{"formula": "FeSi", "sg": "Pm-3m", "case": "dilute As solute", "xc": "r²SCAN", "E_sol(As_Si) [eV]": 2.12, "Si-site substitutional solution enthalpy of As at solute saturation [eV]": 2.25, "relaxation volume of As on the Si site [Å³]": 5.7}